r2SCAN+rVV10 predicts that the reaction [C5H4N]* + Mo(cht)(CO)3 → [C5H4N]Mo(cht)(CO)2* + CO (Mo(cht)(CO)3 = tricarbonyl(cycloheptatriene)molybdenum) at a full inhibitor layer of pyridine (bound by pyridine → C5H4N* + ½ H2; 4.7 per nm²) on W (110), bare (simulation cell cross-section 1.48 nm²) (remark: not checked against measurements; a higher saddle may lie on the way; a spectator ligand has slipped on or left its metal; an unconfirmed saddle) has a transition-state energy (relative to the separated reactants) of 2.08 eV and an activation barrier (from the adsorbed state) of 2.71 eV.
r2SCAN+rVV10 predicts that the reaction Ru(PhEt)(Et-chd) → Ru(PhEt)* + Et-chd (Ru(PhEt)(Et-chd) = (1-ethyl-1,4-cyclohexadiene)(ethylbenzene)ruthenium) on amorphous Si3N4 with 4.3 F and 4.3 NH per nm² (1.16 nm² cell) (remark: this method missed its lab check on barriers; a higher saddle may lie on the way; a lower path may exist; an approximate top, which may be no true saddle; crowded by its periodic images; its edge-sharing tetrahedra may be unusually reactive; one patch of a glass that a learned potential made; the slab has a lower form) has an activation barrier (from the adsorbed state) of 2.05 eV.
transition-state theory on r2SCAN+rVV10 predicts that GaCl3 adsorbed on a full inhibitor layer of aniline (bound by aniline → C6H6N* + ½ H2; 4.5 per nm²), less one molecule per cell, on bare TiN(100) (1.78 nm² cell, gas at 10 Pa) (remark: not checked against measurements; with estimated vibrations) has a log10 of the equilibrium fractional coverage by the intact molecule, ignoring reactions (250 °C) of 0.0.
transition-state theory on rev-vdW-DF2//r2SCAN+rVV10 predicts that the reaction HfCl4 → HfCl3* + Cl* at a full inhibitor layer of (dimethylamino)dimethyl(3,3,3-trifluoropropyl)silane (bound by SiMe2(C2H4CF3)(NMe2) → SiC7H15NF3* + ½ H2; 1.9 per nm²), less one molecule per cell, on Ru (0001), bare (lateral cell area 1.57 nm², under 10 Pa of gas) (remark: not checked against measurements; an unconfirmed saddle; the inhibitors move aside, over an unknown barrier; with estimated vibrations) has a Arrhenius activation energy of the reaction from the adsorbed state (250 °C) of 0.39 eV, a log10 of the rate constant of the reaction from the adsorbed state in s⁻¹ (250 °C) of 9.3, a log10 of the reverse rate constant in s⁻¹ (250 °C) of 9.5 and a log10 of the forward rate per site in s⁻¹, ignoring the reverse reaction (250 °C) of 4.1.
transition-state theory on HSE06-D3(BJ)//r2SCAN+rVV10 predicts that bis(ethylcyclopentadienyl)ruthenium adsorbed on Si0.5Ge0.5(100), with OH on each dimer's Si and H on its Ge, on alternate sides of the row (1.22 nm² cell, gas at 10 Pa) (remark: not checked against measurements; one random arrangement of the alloy) has a log10 of the equilibrium fractional coverage by the intact molecule, ignoring reactions (250 °C) of -4.1.
optB88-vdW//r2SCAN+rVV10 gives methoxo(methyl)bis(methylcyclopentadienyl)hafnium adsorbed on OH-terminated α-cristobalite SiO2(101) (single silanols, 4.9 OH/nm²) (simulation cell cross-section 1.63 nm²) (remark: not checked against measurements) a molecular adsorption energy (negative if bound) of -1.31 eV.
transition-state theory on ωB97M-V//r2SCAN+rVV10 predicts that (cyclopentadienyl)indium adsorbed on a full inhibitor layer of (dimethylamino)trimethylsilane (bound by SiMe3(NMe2) + H* → SiC3H9* + C2H7N; 2.5 per nm²) on non-crystalline HfO2 with 6.7 surface OH groups per square nanometer (simulation cell cross-section 1.19 nm²) (remark: not checked against measurements; one patch of a glass that a learned potential made; with estimated vibrations) has a Arrhenius activation energy of molecular desorption (250 °C) of 0.66 eV, a log10 of the rate constant of molecular desorption in s⁻¹ (150 °C) of 8.3, a log10 of the rate constant of molecular desorption in s⁻¹ (250 °C) of 9.8 and a log10 of the rate constant of molecular desorption in s⁻¹ (350 °C) of 10.8.
transition-state theory on rev-vdW-DF2//r2SCAN+rVV10 gives tris(acetylacetonato)rhodium adsorbed on Cu (111), bare (lateral cell area 1.48 nm², under 10 Pa of gas) (remark: this method missed its lab check on desorption; a lower, reacted state exists) a log10 of the equilibrium fractional coverage by the intact molecule, ignoring reactions (250 °C) of -10.9.